Computed values

| Crystal | Space group | Case | Functional | Remark | Result |
|---|---|---|---|---|---|
| Ni_ad on free-standing ML 2H-MoTe2 | - | - | dielectric-dependent range-separated hybrid r²SCAN | - | most stable charge with Fermi level in mid gap 0.00 e; highest stable charge 1 e; lowest stable charge 0.00 e |
| gas-phase dissociative ionization e⁻ + GaMe2(NH3) → GaMe2 + NH3⁺ + 2 e⁻ | - | - | r²SCAN-D4//ωB97X-D3(BJ) | not checked against measurements | thermochemical threshold energy at 0 K 10.53 eV |
| HF adsorbed on amorphous SiO2 with 2.1 OSiMe3 and 2.1 OH per nm² | - | coverage 0.69 per nm², intact | r²SCAN+rVV10 | distant slab atoms move, so it may depend on the cell's size; one small patch, and a learned potential made the glass; the surface is metastable, as it has a lower form | deformation energy of the surface 0.19 eV; deformation energy of the adsorbate 0.05 eV; interaction energy of the deformed adsorbate and surface -0.82 eV; nonlocal dispersion term of the adsorption energy -0.06 eV; zero-point energy change on adsorption 0.08 eV; highest harmonic wavenumber of the adsorbate 3214 cm-1 |
| N(CH3)2 overlayer on ZrSi2(021) (Si termination, c < a < b) | - | 0.92 nm² cell | optB88-vdW//rev-vdW-DF2 | not checked against measurements; the surface itself rearranges; a forced packing, past saturation; may be far too high, as forms that rebuild the surface were set aside | mean formation energy per adsorbate (7.6 per nm², against CH4(g), NH3(g) and H2(g)) 2.32 eV |
| breaking of the Si–O bond in the SiO2 model compound Si(OSiH3)2(OH)-OSiH3 by HF combined with H3PO4 under aqueous conditions | - | 3 further explicit waters, etchant at 1 mol/L, its parts already together, associative path | LC-ωPBE-D3(BJ)/SMD//B3LYP-D4 | this method missed its lab check; in ωB97M-V/SMD it lies below a neighboring minimum, so is no barrier from that side | Gibbs energy of the second transition state relative to the separated reactants (H transfer, 25 °C) 42.0 kJ/mol |
| uncovered (110) face of molybdenum | - | Cl atom (bonded to 3 Mo of the surface) of the adsorbed product of the step MoCl5 → MoCl4* + Cl*, coverage 0.89 per nm² | RPBE ΔSCF on r²SCAN+rVV10 geometries | its lab check passed, but had no case like this; the product may have lower forms | core-level Cl 2p3/2 binding energy (from the Fermi level, calibrated to one measured line) 199.36 eV |
| amorphous InGaO_x (In/Ga = 1/1) | - | O vacancy (charge +1; the missing O was bonded to 1 In and 2 Ga; nearest metals Ga at 1.7 Å, In at 1.9 Å, Ga at 2.6 Å, Ga at 3.3 Å and In at 3.4 Å) | HSE06 on r²SCAN geometries | not checked against measurements; a learned potential made the glass; this form is never the stable one in HSE06 | standard deviation of the whole ESR pattern from In, Ga and H hyperfine splittings 223.2 mT; standard deviation of the whole ESR pattern from In, Ga and H hyperfine splittings (without the nucleus that adds most) 32.2 mT; participation ratio of the spin (as a share of a cell of about 180 atoms) 0.040 |
| SiH2I2 adsorbed on H-terminated Si(100)-(2×1) with one H per dimer atom | - | coverage 0.85 per nm², intact | rev-vdW-DF2//r²SCAN+rVV10 | not checked against measurements | adsorption energy (negative if bound) -0.38 eV |
| gas-phase EI fragmentation pathway Te(CF3)Cl + e⁻ → [TeCl]⁺ + CF3 + 2e⁻ | - | - | PBE0-D3(BJ)//ωB97X-D3(BJ) | not checked against measurements | thermochemical threshold energy at 0 K 10.81 eV |
| gas-phase reaction MnF → Mn + F | - | - | a collision-limit estimate on ωB97M-V//PBE0-D3(BJ) | not checked against measurements | log10 of an upper bound on the high-pressure rate constant in s⁻¹ (200 °C) -32.7; log10 of an upper bound on the high-pressure rate constant in s⁻¹ (300 °C) -24.4; log10 of an upper bound on the high-pressure rate constant in s⁻¹ (400 °C) -18.6 |
| wurtzite GaN alloyed with Mg and Ti at 16.7% and 16.7% of the cation sites, respectively | - | (0001) film at 0% biaxial strain, one quasi-random Ga32Mg8Ti8N48 cell | r²SCAN+rVV10 | not checked against measurements | electromechanical coupling kt² 4.0 % |
| rhombohedral YOF | R-3m | Si on F's site | r2SCAN | this charge state isn't settled | distance from the Si atom to its nearest neighbour, O (charge +5) 1.71 Å; displacement of the Si atom from the lattice site (charge +5) 2.01 Å; distance from the Si atom to its nearest neighbour, O (charge +3) 1.71 Å; displacement of the Si atom from the lattice site (charge +3) 2.34 Å; distance from the Si atom to its nearest neighbour, O (charge 0) 1.82 Å; displacement of the Si atom from the lattice site (charge 0) 1.73 Å |